DFT results

crystal, system, theory, remark, result
gas-phase reaction HfCl4 + Si(NH2)3 → HfCl3 + SiCl(NH2)3, "second reactant: a molecular model of a K centre, which is a threefold Si with an unpaired electron; surface modeled: silicon nitride", ωB97M-V//ωB97X-D3(BJ), "another of the model's groups binds in the highest saddle, which may lie too low", Eckart tunneling coefficient of the highest-lying transition state at 100 °C 1; Eckart tunneling coefficient of the highest-lying transition state at 200 °C 1; Eckart tunneling coefficient of the highest-lying transition state at 300 °C 1; Eckart tunneling coefficient of the highest-lying transition state at 400 °C 1
amorphous InGaZnO₄ with a low mass density of 5.53 g cm⁻³, O atom (of those within 4 Å) whose 1s level changes most at an O vacancy (charge 0), r2SCAN, such values missed their lab check; a learned potential made the glass; some sites may ionize in a larger cell; some sites include a lasting rearrangement of the glass, "mean magnitude of the ¹⁷O quadrupolar coupling constant C_Q over 31 sites 4.35 MHz; lower end of the range of ¹⁷O C_Q magnitudes across 31 sites 2.08 MHz; ¹⁷O NMR quadrupolar coupling magnitude abs(C_Q), highest of 31 sites 6.20 MHz; spread (1 s.d.) in the absolute value of the nuclear quadrupole coupling constant C_Q of ¹⁷O among 31 sites 0.96 MHz; mean abs(C_Q) of ¹⁷O bonded to 2 Ga and 1 Zn (5 sites) 4.96 MHz; mean abs(C_Q) of ¹⁷O bonded to 2 In and 1 Ga (4 sites) 4.69 MHz"
amorphous Ga-Zn oxide (Ga:Zn = 1:1), "O atom (bonded to 3 Zn; 3.12 Å from the defect) at interstitial H (charge -1; as a hydroxyl; nearest metals Zn at 2.5 Å, Ga at 2.6 Å, Zn at 2.6 Å, Zn at 2.6 Å and Zn at 2.6 Å)", r2SCAN, "such values missed their lab check; a learned potential made the glass; it may ionize in a larger cell; metals trap two of the electrons, and in HSE06 such forms are almost never as stable as charge +1; includes a lasting rearrangement of the glass", oxygen-17 quadrupolar coupling C_Q 5.05 MHz; asymmetry parameter η of the electric field gradient tensor 0.14
clean amorphous Al₂O₃, "Cl atom (bonded to Hf, and to Al of the surface; one of 2 alike) of intact adsorbed HfCl4, 0.90 nm⁻² coverage", r2SCAN on r2SCAN+rVV10 geometries, "one small patch, and a learned potential made the glass; at best metastable, as a reacted form is lower", "ground-state QTAIM charge of Cl -0.72 e; QTAIM charge of Cl in the presence of the core hole, including the hole's charge 0.03 e; ΔN_Bader of the adsorbate (core-hole state minus ground state, overestimates charge transfer) 0.15"